Computed values

the Si(OSiH₃)₂F-OSiH₃ + H2O Si-O bond-cleavage step in water with CH3COOH help, on a cluster model of SiO₂ (extra explicit waters: 3, etchant: 1 M, mechanism: associative) was studied in ωB97M-V/C-PCM//B3LYP-D4 (remark: this method missed its lab check; the change with temperature is unreliable), where its base-10 logarithm of the per-bond Eyring rate in s⁻¹ at 80 °C and an etchant concentration of 1 mol L⁻¹ equals -0.2.
Within PBE0-D3(BJ)/SMD//B3LYP-D4, the cleavage of the Si–O bond by H₃PO₄ in water for the Si(OH)F₂-OSiH₃ cluster model of SiO₂ (extra explicit waters: 2, etchant: 1 M, mechanism: associative) (remark: this method missed its lab check; the change with temperature is unreliable) is found to have a base-10 logarithm of the per-bond Eyring rate in s⁻¹ at 80 °C and an etchant concentration of 1 mol L⁻¹ of 4.5 and a base-10 logarithm of the per-bond Eyring rate in s⁻¹ at 160 °C and an etchant concentration of 1 mol L⁻¹ of 4.4.
Within r2SCAN-D4/SMD//B3LYP-D4, acid hydrolysis of the Si–O bond in the SiO₂ cluster model Si(OSiH₃)F₂-OSiH₃ by aqueous H₃O⁺ (no additional explicit waters, 1 M etchant, associative pathway) (remark: this method missed its lab check; the change with temperature is unreliable; with so few waters the barrier may be far off) is found to have a base-10 logarithm of the per-bond Eyring rate in s⁻¹ at 80 °C and an etchant concentration of 1 mol L⁻¹ of -3.9 and a base-10 logarithm of the per-bond Eyring rate in s⁻¹ at 160 °C and an etchant concentration of 1 mol L⁻¹ of -2.0.
Within PBE0-D3(BJ)/SMD//B3LYP-D4, the aqueous cleavage of the Si-O bond of SiH(CH3)2-OSiH3 (a cluster model of a silylated oxide or low-k film) by F⁻ (3 further explicit waters, etchant at 1 mol/L, associative path) (remark: this method missed its lab check; the change with temperature is unreliable) is found to have a base-10 logarithm of the per-bond Eyring rate in s⁻¹ at 80 °C and an etchant concentration of 1 mol L⁻¹ of 0.6.
Within PBE0-D3(BJ)/SMD//B3LYP-D4, the Si-H bond of Si(SiH₃)₂(OH)-H, a model cluster for silicon, oxidized by aqueous H₂O₂ in the presence of HCl (1 mol dm⁻³ preassociated etchant, 3 further water molecules treated explicitly, oxidation in more than one elementary step) (remark: this method missed its lab check; the change with temperature is unreliable) is found to have a log10 of the reaction rate per bond in 1/s from the Eyring equation at 80 °C with the preassociated etchant complex at 1 M of -2.7.
Within ωB97M-V/C-PCM//B3LYP-D4, the Ge-Ge bond oxidation by aqueous H₂SO₅ in wet etching of germanium (modeled as a GeH(GeH₃)(OH)-GeH₃ cluster) (1 mol dm⁻³ preassociated etchant, 3 further water molecules treated explicitly, oxidation in more than one elementary step) (remark: this method missed its lab check; the change with temperature is unreliable; B3LYP-D4 and ωB97M-V disagree, so the saddle may be misplaced; probably too high, as this functional overestimates saddles with a long O-O bond; ωB97M-V's barriers for Ge and SiGe are far above those from measured etch rates) is found to have a log10 of the reaction rate per bond in 1/s from the Eyring equation at 80 °C with the preassociated etchant complex at 1 M of -5.7 and a log10 of the reaction rate per bond in 1/s from the Eyring equation at 130 °C with the preassociated etchant complex at 1 M of -4.5.
the aqueous cleavage of the Si-O bond of Si(C(CH3)3)(CH3)2-OSiH3 (a cluster model of a silylated oxide or low-k film) by H3PO4 (microsolvated by 3 additional H2O, c(etchant) = 1 mol/L, direct path without an adduct) was studied in PBE0-D3(BJ)/SMD//B3LYP-D4 (remark: this method missed its lab check; the change with temperature is unreliable), where its base-10 logarithm of the per-bond Eyring rate in s⁻¹ at 80 °C and an etchant concentration of 1 mol L⁻¹ equals -8.5 and its base-10 logarithm of the per-bond Eyring rate in s⁻¹ at 160 °C and an etchant concentration of 1 mol L⁻¹ equals -6.3.
the aqueous cleavage of the Si-O bond of Si(OH)2-O in the ring Si(OH)2O(SiH2O)3 (a cluster model of SiO2) by HF2⁻ with NH4⁺ (3 further explicit waters, etchant at 1 mol/L, its parts already together, associative path) was studied in ωB97M-V/C-PCM//B3LYP-D4 (remark: this method missed its lab check; the change with temperature is unreliable), where its log10 of the reaction rate per bond in 1/s from the Eyring equation at 80 °C with the preassociated etchant complex at 1 M equals 4.4.
the aqueous SiF₃-OSiH₃ + HF₂⁻ reaction (Si–O cleavage, SiO₂ cluster model) (+1 explicit H2O, [etchant] = 1 M, associative route) was studied in DLPNO-CCSD(T)/CBS//B3LYP-D4 plus ωB97M-V/SMD solvation (remark: this method missed its lab check; the change with temperature is unreliable; with so few waters the barrier may be far off), where its base-10 logarithm of the per-bond Eyring rate in s⁻¹ at 80 °C and an etchant concentration of 1 mol L⁻¹ equals 7.0.
Within r2SCAN-D4/SMD//B3LYP-D4, the aqueous Si(GeH₃)(OH)₂-GeH₃ + OH⁻ reaction (Si–Ge cleavage, SiGe cluster model) (extra explicit waters: 4, etchant: 1 M, mechanism: associative) (remark: this method missed its lab check; the change with temperature is unreliable; ωB97M-V's barriers for Ge and SiGe are far above those from measured etch rates) is found to have a base-10 logarithm of the per-bond Eyring rate in s⁻¹ at 80 °C and an etchant concentration of 1 mol L⁻¹ of 4.2.
Within PBE0-D3(BJ)/SMD//B3LYP-D4, Mo-O bond breaking by H2O in the water-solvated MoO₂(OH)-OMoO₂OH cluster model of MoO₃ (hydrolysis in pure H₂O, 6 explicit waters in addition to the reactants) (remark: this method missed its lab check; the change with temperature is unreliable; the metal has fewer neighbors than in many solids, so may react far more easily than its film; the metal may hold too few waters; ωB97M-V's barriers on metals are below measured ones; forms with a further bridge, which can be much lower, were left out) is found to have a log10(k_Eyring/s⁻¹) per bond at 80 °C in pure water of 4.0 and a log10(k_Eyring/s⁻¹) per bond at 160 °C in pure water of 5.0.
Within r2SCAN-D4/SMD//B3LYP-D4, the aqueous oxidation of the Ge-Ge bond of Ge(GeH3)3-GeH3 (a cluster model of germanium) by peracetic acid with HF (3 further explicit waters, etchant at 1 mol/L, its parts already together, one-step oxidation) (remark: this method missed its lab check; the change with temperature is unreliable; B3LYP-D4 and ωB97M-V disagree, so the saddle may be misplaced; ωB97M-V's barriers for Ge and SiGe are far above those from measured etch rates) is found to have a log10 of the reaction rate per bond in 1/s from the Eyring equation at 80 °C with the preassociated etchant complex at 1 M of -3.2.